Simulation summary

r2SCAN+rVV10 on rescaled PBEsol geometries run on NiAl [Pm-3m], adsorbed atomic H on the (110) surface, unreconstructed, with the step along [1-11], on the vicinal (5 4 -1) surface with terraces 10.5 Å wide, one H per 9.9 Å of step, with H at the step, bonded to 1 Ni of the step's edge and 1 Ni of the terrace (remark: not checked against measurements) finished: energy relative to the most stable terrace site = -0.04 eV